Relaxed structures from a DFT study of V on Si's site at the perfect screw dislocation in SiC (F-43m)

They can include metastable forms and reference structures, such as a clean host or a free molecule. Learned potentials proposed many of the starting structures, and made any amorphous part.

The defect in the dipole's cell (C288Si287V, charge -1, net moment 2 μB), relaxed in r2SCAN:
576
Lattice="16.3671 -15.1168 1.5399 15.8743 15.1168 -1.5401 0 0 12.3218" pbc="T T T"
Si 23.153 7.872 -0.743
C 10.641 7.188 -0.563
C 21.356 7.279 -0.582
Si 10.643 5.305 -0.514
Si 12.423 7.829 -0.46
Si 19.551 10.425 -0.459
C 14.235 4.706 -0.376
C 19.576 4.758 -0.427
Si 16.011 5.356 -0.37
C 16 7.243 -0.406
Si 17.78 7.89 -0.435
C 12.42 9.712 -0.433
C 17.77 9.779 -0.397
Si 14.193 10.364 -0.365
Si 14.262 2.82 -0.266
C 14.175 12.249 -0.259
Si 15.937 12.909 -0.227
Si 31.342 0.306 0.01
Si 23.07 0.419 -0.012
C 15.884 14.794 -0.037
C 10.923 -0.392 0.05
Si 4.423 0.37 0.064
C 19.762 -2.82 0.316
Si 10.876 -2.281 0.297
C 4.376 2.25 0.294
Si 27.666 2.788 0.303
Si 21.534 -2.164 0.374
C 25.906 2.121 0.427
C 9.126 -2.989 0.524
Si 6.148 2.87 0.502
Si 9.093 -4.818 0.602
C 6.143 4.756 0.583
C 23.399 -5.345 0.671
Si 24.065 5.353 0.691
C 7.282 -5.357 0.843
Si 7.937 5.341 0.818
C 7.942 7.229 0.774
C 24.054 7.249 0.754
Si 25.185 -4.738 0.912
C 22.25 4.79 0.943
Si 9.737 7.83 0.931
C 25.164 -2.817 0.988
Si 22.216 2.921 1.034
Si 20.464 7.907 0.994
C 20.459 9.8 1.037
Si 5.422 -2.135 1.142
C 8.271 -0.46 1.121
C 9.805 2.145 1.077
C 11.552 4.683 1.071
Si 13.332 5.325 1.138
Si 18.685 5.381 1.122
C 13.322 7.211 1.098
C 18.678 7.27 1.09
Si 15.101 7.859 1.134
Si 11.518 10.344 1.09
C 3.65 -2.798 1.199
Si 26.954 -2.246 1.205
C 20.455 2.247 1.247
Si 11.576 2.795 1.182
C 16.906 4.735 1.181
C 15.091 9.745 1.167
Si 16.866 10.396 1.169
C 15.161 2.192 1.313
Si 16.928 2.847 1.291
C 16.839 12.283 1.278
C 26.85 -0.373 1.438
C 18.741 -0.299 1.545
Si 1.754 0.339 1.543
Si 9.948 0.266 1.464
Si 15.224 0.306 1.516
Si 28.652 0.284 1.53
Si 20.476 0.356 1.465
C 13.471 -0.351 1.56
C 5.319 -0.254 1.572
C 15.416 -12.924 1.738
Si 13.517 -2.237 1.75
Si 17.177 -12.267 1.765
C 17.078 -2.837 1.771
Si 18.844 -2.18 1.789
C 28.605 2.164 1.789
Si 3.476 2.876 1.836
C 17.156 -10.38 1.875
Si 13.571 -9.796 1.911
Si 18.929 -9.734 1.938
Si 15.343 -7.26 1.918
C 15.334 -5.372 1.883
Si 17.108 -4.722 1.883
C 11.753 -2.888 1.853
C 11.796 -10.436 1.979
C 13.567 -7.905 1.953
C 18.925 -7.847 1.967
C 20.704 -5.319 2.019
Si 11.762 -4.774 1.957
Si 8.18 -2.249 2.01
Si 9.979 -7.287 2.12
Si 20.707 -7.207 2.065
C 9.984 -5.404 2.122
Si 22.496 -4.694 2.149
C 22.502 -2.795 2.056
Si 6.998 0.446 2.104
C 7.055 2.31 2.095
Si 24.968 2.808 2.061
C 24.972 4.701 2.168
Si 23.154 7.885 2.338
Si 6.377 -4.694 2.446
C 8.859 4.698 2.432
C 26.105 -5.408 2.469
C 6.384 -2.791 2.539
Si 23.11 0.45 2.497
C 23.159 2.31 2.519
Si 8.86 2.805 2.496
Si 21.361 5.396 2.515
C 10.637 7.205 2.517
C 21.358 7.283 2.504
Si 24.3 -2.244 2.579
Si 10.645 5.316 2.566
Si 12.421 7.836 2.619
Si 17.778 7.888 2.646
C 12.413 9.72 2.644
Si 19.549 10.42 2.622
C 27.876 -2.89 2.729
C 14.231 4.702 2.705
C 19.577 4.762 2.658
Si 16.009 5.353 2.712
C 15.998 7.24 2.675
C 17.769 9.776 2.683
Si 14.189 10.368 2.714
Si 2.729 -2.176 2.804
Si 29.64 -2.235 2.834
C 12.48 2.16 2.786
Si 14.255 2.814 2.816
Si 19.581 2.875 2.773
C 14.167 12.254 2.82
C 17.817 2.224 2.858
Si 15.932 12.911 2.854
C 29.597 -0.351 3.018
C 2.634 -0.292 3.05
C 21.431 -0.259 3.029
Si 12.534 0.278 3.049
C 15.873 14.797 3.045
C 10.731 -0.375 3.136
C 16.122 -0.323 3.085
Si 17.869 0.338 3.052
Si 26.065 0.274 3.11
Si 31.348 0.307 3.069
Si 4.367 0.361 3.136
C 18.08 -12.891 3.283
Si 14.5 -12.302 3.309
C 14.417 -2.867 3.306
Si 16.179 -2.209 3.276
C 14.479 -10.413 3.427
Si 16.253 -9.763 3.424
Si 14.436 -4.753 3.415
C 19.767 -2.801 3.395
Si 10.833 -2.253 3.377
C 4.375 2.252 3.374
Si 27.692 2.794 3.393
C 19.829 -10.357 3.486
C 16.245 -7.875 3.459
Si 12.666 -7.288 3.51
Si 18.023 -7.227 3.49
C 12.664 -5.401 3.483
C 18.014 -5.339 3.45
Si 19.795 -4.692 3.513
Si 21.54 -2.136 3.452
C 24.389 -0.461 3.469
C 25.917 2.149 3.493
Si 10.886 -9.811 3.562
Si 21.607 -9.725 3.628
C 10.887 -7.925 3.615
C 21.607 -7.845 3.639
C 9.044 -2.818 3.6
Si 6.138 2.925 3.592
Si 9.063 -4.743 3.679
C 6.139 4.785 3.671
Si 23.399 -7.246 3.799
C 23.404 -5.363 3.752
Si 24.058 5.339 3.774
C 24.059 7.232 3.82
C 7.276 -5.338 3.928
Si 7.941 5.347 3.9
C 7.943 7.232 3.858
Si 25.215 -4.817 3.989
C 22.26 4.759 4.022
Si 9.737 7.83 4.03
C 25.248 -2.99 4.064
Si 22.267 2.871 4.106
Si 20.459 7.906 4.075
C 20.451 9.793 4.12
Si 5.423 -2.157 4.221
C 9.785 2.117 4.179
C 11.546 4.674 4.151
Si 13.328 5.322 4.218
Si 18.683 5.382 4.203
C 13.32 7.21 4.176
C 18.675 7.269 4.172
Si 15.1 7.859 4.213
C 15.09 9.747 4.245
Si 11.518 10.337 4.18
Si 16.866 10.398 4.248
C 3.65 -2.809 4.278
Si 26.999 -2.279 4.284
C 20.49 2.249 4.312
Si 11.566 2.781 4.269
C 16.906 4.736 4.263
C 15.161 2.193 4.393
Si 16.927 2.849 4.374
C 16.841 12.286 4.356
C 27.047 -0.394 4.519
Si 20.543 0.369 4.537
C 13.47 -0.355 4.609
C 5.261 -0.289 4.629
C 18.778 -0.287 4.621
Si 1.753 0.34 4.632
Si 15.22 0.305 4.58
Si 28.741 0.278 4.61
Si 6.98 0.418 4.621
Si 9.901 0.241 4.722
C 15.416 -12.924 4.812
Si 17.179 -12.268 4.842
Si 13.513 -2.241 4.818
C 11.749 -2.896 4.91
C 17.085 -2.831 4.855
Si 18.853 -2.17 4.871
C 28.627 2.161 4.865
Si 3.478 2.877 4.918
C 17.156 -10.381 4.954
Si 13.575 -9.793 4.993
Si 18.93 -9.735 5.018
C 13.567 -7.903 5.035
C 18.924 -7.849 5.047
Si 15.344 -7.257 5
C 15.336 -5.369 4.966
Si 11.76 -4.78 5.026
Si 17.111 -4.719 4.965
C 11.797 -10.433 5.06
Si 20.705 -7.214 5.144
C 20.699 -5.328 5.097
C 22.487 -2.822 5.114
C 24.388 -0.47 5.147
Si 9.98 -7.292 5.182
C 9.98 -5.409 5.171
Si 22.488 -4.708 5.221
C 7.044 2.241 5.154
Si 24.965 2.796 5.156
C 24.97 4.693 5.245
Si 8.173 -2.301 5.267
Si 23.153 7.868 5.417
Si 6.366 -4.707 5.535
Si 24.297 -2.299 5.484
C 8.849 4.69 5.511
C 26.104 -5.409 5.581
C 6.365 -2.818 5.642
C 8.264 -0.47 5.607
C 23.167 2.247 5.617
Si 8.839 2.797 5.574
Si 10.642 5.305 5.647
Si 21.363 5.394 5.588
C 10.641 7.188 5.597
C 21.358 7.276 5.578
C 19.581 4.76 5.735
Si 12.422 7.83 5.701
Si 17.778 7.891 5.727
C 12.419 9.713 5.726
Si 19.55 10.426 5.702
C 27.877 -2.903 5.829
Si 19.602 2.875 5.846
C 14.234 4.707 5.785
Si 16.01 5.357 5.792
C 15.999 7.244 5.756
C 17.768 9.781 5.764
Si 14.192 10.365 5.795
Si 2.734 -2.17 5.883
Si 29.639 -2.241 5.925
C 12.497 2.163 5.867
C 17.83 2.226 5.934
Si 14.261 2.821 5.896
C 14.175 12.249 5.901
Si 15.936 12.91 5.934
Si 26.034 0.238 6.012
C 29.603 -0.358 6.126
C 2.663 -0.285 6.135
C 21.383 -0.29 6.13
Si 12.616 0.278 6.127
Si 17.872 0.339 6.122
Si 23.106 0.424 6.14
C 15.884 14.795 6.124
C 10.922 -0.393 6.212
C 16.113 -0.32 6.162
Si 31.349 0.306 6.165
Si 4.423 0.37 6.225
C 18.082 -12.89 6.362
Si 14.514 -12.298 6.388
C 14.409 -2.861 6.385
Si 16.176 -2.206 6.355
C 14.484 -10.411 6.506
Si 16.256 -9.762 6.504
C 16.247 -7.874 6.539
C 18.015 -5.341 6.531
Si 14.433 -4.75 6.495
C 19.77 -2.81 6.476
Si 10.876 -2.282 6.458
Si 21.546 -2.156 6.534
C 25.922 2.108 6.529
C 4.376 2.251 6.454
Si 27.7 2.776 6.464
C 19.83 -10.355 6.567
Si 10.886 -9.809 6.646
Si 12.663 -7.284 6.592
Si 18.024 -7.227 6.57
C 12.656 -5.395 6.564
Si 19.795 -4.696 6.593
Si 21.607 -9.718 6.718
C 10.88 -7.914 6.696
C 21.608 -7.836 6.723
C 9.126 -2.99 6.685
Si 6.148 2.87 6.663
C 6.143 4.756 6.744
C 23.4 -5.346 6.832
Si 9.093 -4.82 6.763
Si 23.402 -7.236 6.882
Si 24.069 5.341 6.866
C 7.942 7.229 6.936
C 24.064 7.232 6.903
C 7.282 -5.361 7.004
Si 7.937 5.341 6.979
Si 25.186 -4.742 7.073
C 25.169 -2.824 7.149
C 22.263 4.787 7.099
Si 9.737 7.829 7.093
C 9.805 2.144 7.238
Si 22.277 2.928 7.192
C 11.551 4.684 7.232
Si 20.463 7.906 7.154
C 20.458 9.8 7.197
Si 5.421 -2.134 7.303
C 8.27 -0.461 7.282
Si 11.575 2.795 7.343
C 16.907 4.737 7.341
Si 13.331 5.326 7.299
Si 18.686 5.383 7.282
C 13.321 7.212 7.26
C 18.677 7.271 7.25
Si 15.1 7.861 7.296
C 15.089 9.747 7.329
Si 11.518 10.341 7.252
Si 16.864 10.397 7.33
C 3.649 -2.797 7.361
Si 26.964 -2.263 7.359
C 20.504 2.251 7.393
C 16.837 12.284 7.44
C 15.162 2.194 7.472
Si 16.93 2.849 7.451
C 26.876 -0.404 7.581
Si 9.947 0.266 7.625
Si 20.495 0.361 7.627
C 13.472 -0.351 7.721
C 5.318 -0.254 7.734
C 18.755 -0.292 7.705
Si 1.754 0.34 7.704
Si 15.225 0.307 7.677
Si 28.67 0.276 7.683
C 15.428 -12.923 7.889
Si 17.185 -12.266 7.921
C 17.083 -2.833 7.932
Si 13.517 -2.237 7.911
C 28.647 2.158 7.928
C 17.158 -10.379 8.034
C 15.335 -5.371 8.044
Si 17.11 -4.72 8.044
C 11.753 -2.889 8.014
Si 18.851 -2.175 7.95
Si 3.477 2.877 7.997
C 11.796 -10.445 8.137
Si 13.575 -9.798 8.073
Si 18.931 -9.732 8.099
C 13.566 -7.907 8.114
C 18.926 -7.845 8.127
Si 15.344 -7.259 8.079
Si 11.762 -4.775 8.119
Si 20.708 -7.206 8.226
C 20.706 -5.316 8.18
C 22.507 -2.792 8.216
Si 8.18 -2.249 8.171
Si 25.027 2.79 8.238
Si 9.984 -7.29 8.284
C 9.984 -5.408 8.283
Si 22.498 -4.692 8.31
Si 6.998 0.446 8.265
C 7.054 2.31 8.257
C 24.989 4.689 8.329
Si 23.154 7.883 8.495
C 26.105 -5.41 8.632
Si 6.376 -4.694 8.605
C 8.858 4.698 8.593
C 6.384 -2.79 8.698
Si 24.307 -2.246 8.741
Si 23.129 0.455 8.66
C 23.205 2.314 8.704
Si 8.859 2.805 8.657
Si 10.645 5.316 8.727
Si 21.366 5.394 8.681
C 10.636 7.205 8.679
C 21.36 7.28 8.66
C 19.581 4.761 8.814
C 15.998 7.241 8.836
Si 12.42 7.836 8.781
Si 17.778 7.888 8.807
C 12.412 9.721 8.808
C 17.768 9.776 8.844
Si 19.549 10.42 8.782
C 27.877 -2.896 8.893
C 12.48 2.16 8.946
Si 19.595 2.875 8.925
C 14.23 4.702 8.865
Si 16.008 5.353 8.872
Si 14.188 10.369 8.877
Si 2.728 -2.175 8.965
Si 29.639 -2.237 8.997
C 17.825 2.226 9.009
Si 14.255 2.814 8.976
C 14.165 12.255 8.984
Si 15.93 12.912 9.017
C 29.599 -0.354 9.181
C 2.632 -0.292 9.212
C 16.126 -0.321 9.244
C 21.445 -0.254 9.191
Si 26.108 0.239 9.238
Si 12.534 0.278 9.21
Si 17.874 0.34 9.211
Si 31.348 0.307 9.232
C 15.869 14.797 9.21
C 10.731 -0.375 9.296
Si 4.366 0.361 9.298
C 18.081 -12.891 9.443
Si 16.182 -2.207 9.437
Si 14.522 -12.303 9.459
C 14.419 -2.866 9.466
Si 10.833 -2.252 9.538
C 26.053 2.061 9.516
C 4.373 2.252 9.536
Si 27.733 2.777 9.527
C 14.483 -10.413 9.587
C 19.829 -10.357 9.647
Si 16.255 -9.762 9.584
C 16.247 -7.873 9.62
C 12.665 -5.401 9.644
C 18.016 -5.337 9.611
Si 14.437 -4.752 9.576
C 19.771 -2.798 9.556
Si 21.546 -2.133 9.614
C 24.407 -0.462 9.617
Si 10.896 -9.814 9.732
Si 12.667 -7.288 9.674
Si 18.024 -7.226 9.65
Si 19.797 -4.69 9.674
Si 21.607 -9.725 9.789
C 10.89 -7.926 9.777
C 21.607 -7.845 9.799
Si 9.063 -4.744 9.84
C 9.044 -2.818 9.76
Si 6.136 2.925 9.754
C 6.139 4.785 9.832
C 23.404 -5.363 9.913
Si 23.399 -7.245 9.96
Si 24.066 5.343 9.962
C 7.943 7.233 10.019
C 24.055 7.245 9.972
C 7.276 -5.339 10.082
Si 7.941 5.347 10.061
Si 25.215 -4.816 10.152
C 25.247 -2.991 10.229
C 22.257 4.762 10.189
Si 9.736 7.83 10.191
Si 20.46 7.905 10.235
C 9.785 2.117 10.34
Si 22.262 2.876 10.304
C 11.546 4.674 10.312
C 13.32 7.21 10.338
C 18.676 7.268 10.331
C 20.452 9.792 10.279
Si 11.517 10.339 10.346
C 3.649 -2.809 10.438
Si 5.423 -2.157 10.381
Si 11.566 2.78 10.43
C 16.906 4.735 10.421
Si 13.329 5.322 10.379
Si 18.684 5.38 10.362
Si 15.1 7.859 10.375
C 15.091 9.746 10.407
Si 16.867 10.398 10.409
Si 27 -2.284 10.451
C 15.161 2.193 10.549
C 20.477 2.247 10.463
Si 16.928 2.848 10.528
C 16.841 12.286 10.518
C 27.049 -0.411 10.689
Si 15.22 0.305 10.738
Si 20.543 0.368 10.7
C 13.47 -0.354 10.769
C 5.26 -0.289 10.79
C 18.777 -0.288 10.78
Si 1.75 0.339 10.795
Si 28.736 0.275 10.776
Si 6.98 0.418 10.781
Si 9.901 0.241 10.883
C 15.419 -12.924 10.973
Si 17.18 -12.268 11.004
C 17.085 -2.832 11.015
Si 13.513 -2.24 10.978
Si 18.853 -2.171 11.032
C 28.629 2.158 11.031
C 17.157 -10.381 11.115
C 15.336 -5.369 11.126
Si 17.111 -4.719 11.126
C 11.749 -2.894 11.071
Si 3.475 2.876 11.081
C 11.801 -10.441 11.225
Si 13.573 -9.794 11.157
Si 18.93 -9.735 11.179
C 13.57 -7.903 11.197
C 18.924 -7.85 11.207
Si 15.345 -7.258 11.161
Si 11.761 -4.778 11.187
V 24.905 2.723 11.191
Si 9.98 -7.29 11.347
Si 20.705 -7.214 11.304
C 9.981 -5.405 11.331
C 20.699 -5.329 11.258
C 22.485 -2.821 11.276
C 24.373 -0.455 11.299
C 7.043 2.241 11.315
Si 22.488 -4.708 11.382
Si 8.174 -2.3 11.428
C 24.965 4.782 11.438
Si 24.293 -2.288 11.643
C 26.103 -5.409 11.743
Si 6.367 -4.708 11.694
Si 8.839 2.797 11.735
C 8.849 4.69 11.672
C 6.366 -2.819 11.801
C 8.264 -0.47 11.768
Si 21.36 5.396 11.754
C 23.021 2.212 11.852
C 27.873 -2.901 12
Si 2.734 -2.17 12.044
C 12.498 2.163 12.028
Si 19.588 2.871 12.006
Si 29.635 -2.239 12.091
C 17.819 2.223 12.091
Si 26.019 0.258 12.161
C 29.594 -0.356 12.297
C 2.662 -0.286 12.296
C 16.11 -0.321 12.321
C 21.36 -0.315 12.298
Si 12.617 0.278 12.287
Si 17.867 0.337 12.281
C 18.078 -12.891 12.526
C 14.409 -2.86 12.546
Si 16.174 -2.207 12.515
Si 14.51 -12.3 12.554
C 14.484 -10.412 12.669
C 19.829 -10.355 12.729
Si 16.254 -9.763 12.665
C 16.246 -7.876 12.7
Si 18.022 -7.23 12.731
C 12.66 -5.39 12.725
C 18.012 -5.345 12.692
Si 14.433 -4.748 12.656
Si 10.867 -9.804 12.817
Si 12.664 -7.279 12.753
Si 19.791 -4.701 12.755
Si 21.606 -9.718 12.879
C 10.889 -7.9 12.857
C 21.608 -7.837 12.884
Si 23.401 -7.236 13.042
